DFT results

With r²SCAN, we obtain for Ba2Sr2Au3 [I213] a DOS at the Fermi level (SOC included) of 0.64 per eV per atom.

Calculations on Zr3Au5 [P4/mmm] with r²SCAN yield a DOS at the Fermi level (SOC included) of 0.47 per eV per atom.